First-principles data

formula & space group & system & functional & remark & result \\
\hline
the gas-phase reaction ZrCp(NMe2)3 → ZrCpH(NMe2)2 + MeN=CH2 & - & - & transition-state theory on r2SCAN-D4//PBE0-D3(BJ) & not checked against measurements & log10 k∞ (s⁻¹) at 200 °C -8.2; log10 k∞ (s⁻¹) at 300 °C -4.5; log10 k∞ (s⁻¹) at 400 °C -1.9 \\
c-Si & - & O interstitial next to a substitutional Te atom, Cs-symmetric defect, net charge 0 & HSE06 at r2SCAN's lattice & - & mean O–Si distance over 2 neighbors of the defect O atom in a 64-site cell with one k-point 1.615 Å \\
4H-SiC & #186 & migration of the Sn$_{\mathrm{Si}}$–V$_{\mathrm{Si}}$ pair, path: the lowest for long-range travel within one plane, charge -2 & DFT (PBEsol) & a rival form or path lies close; the supercell may bias an open shell's anisotropy; not checked against measurements & dE_m/dε for in-plane biaxial strain, (001) plane (ε > 0 in tension) 43 meV/%; minimum strain derivative of the migration barrier over orientations, uniaxial stress along [100] (tensile strain positive) -73 meV/%; (∂E$_m$/∂ε)_max over orientations, uniaxial stress along [100], tension positive 174 meV/% \\
complex of hydrogen with silicon-site nitrogen close to where Al$_2$O$_3$ meets (001)-oriented Si & - & distance from interface 1 3.5 Å, within Si, upper (001) face adjoining Al$_2$O$_3$ & r2SCAN meta-GGA & one site in one model; the passivant doesn't stay bonded at the defect; this method missed its lab check & equilibrium Si-H bond length, charge state 0 1.478 Å; harmonic Si-H stretch frequency at charge 0 2235 cm⁻¹; anharmonically corrected Si-H stretching frequency, q = 0 2147 cm⁻¹; harmonic Si-D bond-stretching wavenumber, charge state q = 0 1608 cm⁻¹; anharmonic fundamental Si–²H stretch wavenumber, charge state 0 1563 cm⁻¹ \\
amorphous HfO$_2$ surface bearing 6.7 OH groups per nm² & - & reaction OH* + pyrrole → NC4H4* + H2O, surface cell area 1.19 nm², p = 10 Pa & transition-state theory on rev-vdW-DF2//r2SCAN+rVV10 & this method missed its lab check on sticking probabilities; an approximate top, which may be no true saddle; one patch of a glass that a learned potential made & log10 of net reaction events per site per second at 150 °C, disregarding competing reactions -4.3; log10 of net reaction events per site per second at 250 °C, disregarding competing reactions -2.7; log10 of net reaction events per site per second at 350 °C, disregarding competing reactions -1.7; log10 of net reaction events per site per second at 450 °C, disregarding competing reactions -0.9 \\
gaseous COBr2 & - & name: carbonyl bromide & ωB97M-V without VV10//ωB97X-D3(BJ) & not checked against measurements & average static electronic dipole polarizability 9.01 Å³ \\
ScCp2Cl adsorbed on Sc/Si-terminated ScSi(010) (axes c < a < b) & - & - & rev-vdW-DF2 & this method missed its lab check & E$_{ad}$ (negative = bound) -2.46 eV; ΔE$_f$ [Sc(s), CH$_4$(g), HCl(g), H$_2$(g) reference] 5.19 eV \\
α-cristobalite SiO2(101) with 2.4 OSiMe3 and 2.4 OH per nm² & - & etch step (*O)Si(CH3)3 + HF(g) → *OH + SiF(CH3)3(g) (HF breaking the last Si-O back bond), 1.63 nm² cell & r2SCAN+rVV10 & - & zero-point energy correction to the activation barrier, relative to the adsorbed state 0.00 eV; ZPE correction to E$_{TS}$ (referenced to separated reactants) 0.09 eV; zero-point vibrational energy correction to the adsorption energy before reaction 0.08 eV; zero-point vibrational energy correction to the overall reaction energy, separated reactants to separated products 0.03 eV \\